Calculated properties

vulcanite (CuTe) was studied in PBEsol+D3(BJ), where its density of states within about 0.2 eV of the Fermi level equals 0.369 states/eV per atom and its mean Fermi velocity equals 6.803 10⁵ m/s.